{"compound": "gas-phase dissociation AlMe2(OMe)⁻ → AlMe2⁻ + OCH3", "method": "ωB97M-V//ωB97X-D3(BJ)", "remark": "not checked against measurements; the ion is at best metastable", "0 K dissociation energy [eV]": 3.90}
{"compound": "gas-phase dissociation Ru(allyl)Cl(CO)2⁺ → RuCl(CO)2 + allyl⁺", "method": "ωB97M-V//ωB97X-D3(BJ)", "remark": "not checked against measurements", "0 K dissociation energy [eV]": 2.11}